| Crystal | Space group | Theory | Result |
|---|---|---|---|
| CuCdBr₄ (copper cadmium bromide) | P2₁/c | r²SCAN+U+rVV10 | average partial charge on copper by Bader partitioning 0.82 e; average partial charge on cadmium by Bader partitioning 1.07 e; average partial charge on bromine by Bader partitioning -0.47 e |
| intermetallic MgZnGa₄ | P1̄ | r2SCAN meta-GGA | average partial charge on magnesium by Bader partitioning 1.56 e; average partial charge on zinc by Bader partitioning -0.11 e; average partial charge on gallium by Bader partitioning -0.36 e |
| La4Rh2In5 | P2/m | r2SCAN meta-GGA | average partial charge on lanthanum by Bader partitioning 1.34 e; average partial charge on rhodium by Bader partitioning -1.30 e; average partial charge on indium by Bader partitioning -0.55 e |
| intermetallic MgZr₂Co₂ | P4/mbm | r2SCAN meta-GGA | average partial charge on magnesium by Bader partitioning 1.41 e; average partial charge on zirconium by Bader partitioning 1.18 e; average partial charge on cobalt by Bader partitioning -1.89 e |
| intermetallic Sc₂PdAl | P4/mmm | r2SCAN meta-GGA | average partial charge on scandium by Bader partitioning 1.48 e; average partial charge on palladium by Bader partitioning -1.83 e; average partial charge on aluminum by Bader partitioning -1.13 e |
| La₂TiPd₃Sb₄ (lanthanum titanium palladium antimonide) | P4̄m2 | r2SCAN meta-GGA | average partial charge on lanthanum by Bader partitioning 1.57 e; average partial charge on titanium by Bader partitioning 1.14 e; average partial charge on palladium by Bader partitioning -0.79 e; average partial charge on antimony by Bader partitioning -0.48 e |
| Ba3CrTi2O9 | C2/m | r²SCAN+U | average partial charge on barium by Bader partitioning 1.57 e; average partial charge on chromium by Bader partitioning 2.07 e; average partial charge on titanium by Bader partitioning 2.35 e; average partial charge on oxygen by Bader partitioning -1.28 e |
| Co6NiAs4 | P-6m2 | r2SCAN meta-GGA | average partial charge on cobalt by Bader partitioning 0.17 e; average partial charge on nickel by Bader partitioning 0.34 e; average partial charge on arsenic by Bader partitioning -0.34 e |
| intermetallic ScZrGaAl | P2/m | r2SCAN meta-GGA | average partial charge on scandium by Bader partitioning 1.27 e; average partial charge on zirconium by Bader partitioning 0.86 e; average partial charge on gallium by Bader partitioning -1.23 e; average partial charge on aluminum by Bader partitioning -0.89 e |
| YRuF₆ (yttrium ruthenium fluoride) | C2/m | r2SCAN meta-GGA | average partial charge on yttrium by Bader partitioning 2.43 e; average partial charge on ruthenium by Bader partitioning 1.88 e; average partial charge on fluorine by Bader partitioning -0.72 e |
| intermetallic ScMgNb | P4/nmm | r2SCAN meta-GGA | average partial charge on scandium by Bader partitioning 1.16 e; average partial charge on magnesium by Bader partitioning -0.21 e; average partial charge on niobium by Bader partitioning -0.95 e |
| Cs₃Pb₂P₇O₂₁ | P1̄ | r2SCAN meta-GGA | average partial charge on cesium by Bader partitioning 0.92 e; average partial charge on lead by Bader partitioning 1.60 e; average partial charge on phosphorus by Bader partitioning 3.85 e; average partial charge on oxygen by Bader partitioning -1.57 e |
| ScPd2Si | Pnma | r2SCAN meta-GGA | average partial charge on scandium by Bader partitioning 1.67 e; average partial charge on palladium by Bader partitioning -0.92 e; average partial charge on silicon by Bader partitioning 0.17 e |
| GeCl₂·2H₂O | P2₁/c | r²SCAN+rVV10 | average partial charge on germanium by Bader partitioning 1.22 e; average partial charge on oxygen by Bader partitioning -1.26 e; average partial charge on hydrogen by Bader partitioning 0.64 e; average partial charge on chlorine by Bader partitioning -0.64 e |
| Ac₅W₂O₁₂ (actinium tungsten oxide) | P1 | r²SCAN+U | average partial charge on actinium by Bader partitioning 2.28 e; average partial charge on tungsten by Bader partitioning 2.62 e; average partial charge on oxygen by Bader partitioning -1.39 e |
| intermetallic CoRh₂Ga₈ | C2/m | r2SCAN meta-GGA | average partial charge on cobalt by Bader partitioning -0.54 e; average partial charge on rhodium by Bader partitioning -0.83 e; average partial charge on gallium by Bader partitioning 0.27 e |
| Ta2O5 | Pmmn | r2SCAN meta-GGA | average partial charge on tantalum by Bader partitioning 3.07 e; average partial charge on oxygen by Bader partitioning -1.23 e |
| C₁₀H₁₀Cl₆CoN₂ | P1̄ | r²SCAN+rVV10 | average partial charge on nitrogen by Bader partitioning -1.35 e; average partial charge on hydrogen by Bader partitioning 0.23 e; average partial charge on cobalt by Bader partitioning 1.15 e; average partial charge on carbon by Bader partitioning 0.24 e; average partial charge on chlorine by Bader partitioning -0.53 e |
| Mg3VIr4 | P4/mmm | r2SCAN meta-GGA | average partial charge on magnesium by Bader partitioning 1.62 e; average partial charge on vanadium by Bader partitioning 1.37 e; average partial charge on iridium by Bader partitioning -1.56 e |
| Th2Cr2C3 | C2/m | r2SCAN meta-GGA | average partial charge on thorium by Bader partitioning 1.69 e; average partial charge on chromium by Bader partitioning 0.99 e; average partial charge on carbon by Bader partitioning -1.79 e |
| Rh₄Sn₃Si (rhodium tin silicide) | Pm | r2SCAN meta-GGA | average partial charge on rhodium by Bader partitioning -0.70 e; average partial charge on tin by Bader partitioning 0.69 e; average partial charge on silicon by Bader partitioning 0.72 e |
| CaFeCoSi2 | I-4m2 | r2SCAN meta-GGA | average partial charge on calcium by Bader partitioning 1.38 e; average partial charge on iron by Bader partitioning -0.27 e; average partial charge on cobalt by Bader partitioning -0.57 e; average partial charge on silicon by Bader partitioning -0.27 e |
| intermetallic Ag₃Zn₅ | Cmmm | r2SCAN meta-GGA | average partial charge on silver by Bader partitioning -0.31 e; average partial charge on zinc by Bader partitioning 0.18 e |
| KSr(CO₃)F | P6̄m2 | r2SCAN meta-GGA | average partial charge on potassium by Bader partitioning 0.90 e; average partial charge on strontium by Bader partitioning 1.67 e; average partial charge on carbon by Bader partitioning 2.32 e; average partial charge on oxygen by Bader partitioning -1.34 e; average partial charge on fluorine by Bader partitioning -0.86 e |
| ottemannite Sn₂S₃ | Pnma | r²SCAN+rVV10 | average partial charge on tin by Bader partitioning 1.38 e; average partial charge on sulfur by Bader partitioning -0.92 e |
| Mg2RhIn2 | Ibam | r2SCAN meta-GGA | average partial charge on magnesium by Bader partitioning 1.47 e; average partial charge on rhodium by Bader partitioning -1.70 e; average partial charge on indium by Bader partitioning -0.61 e |
| Pt7ZnGe2 | I4/mmm | r2SCAN meta-GGA | average partial charge on platinum by Bader partitioning -0.36 e; average partial charge on zinc by Bader partitioning 0.83 e; average partial charge on germanium by Bader partitioning 0.85 e |
| V₅Ge₂B | I4/mcm | r2SCAN meta-GGA | average partial charge on vanadium by Bader partitioning 0.81 e; average partial charge on germanium by Bader partitioning -1.34 e; average partial charge on boron by Bader partitioning -1.35 e |
| intermetallic Li₄AgGaAl₂ | P4̄m2 | r2SCAN meta-GGA | average partial charge on lithium by Bader partitioning 0.84 e; average partial charge on silver by Bader partitioning -1.93 e; average partial charge on gallium by Bader partitioning -1.92 e; average partial charge on aluminum by Bader partitioning 0.24 e |
| intermetallic ZrPd₅Ga₂ | I4/mmm | r2SCAN meta-GGA | average partial charge on zirconium by Bader partitioning 1.81 e; average partial charge on palladium by Bader partitioning -0.58 e; average partial charge on gallium by Bader partitioning 0.55 e |
| YbRuIrGe₂ (ytterbium ruthenium iridium germanide) | I4̄m2 | r2SCAN meta-GGA | average partial charge on ytterbium by Bader partitioning 1.54 e; average partial charge on ruthenium by Bader partitioning -0.49 e; average partial charge on iridium by Bader partitioning -1.05 e; average partial charge on germanium by Bader partitioning 0.00 e |
| LaTa₄Ge₂ (lanthanum tantalum germanide) | Cmmm | r2SCAN meta-GGA | average partial charge on lanthanum by Bader partitioning 1.39 e; average partial charge on tantalum by Bader partitioning 0.27 e; average partial charge on germanium by Bader partitioning -1.23 e |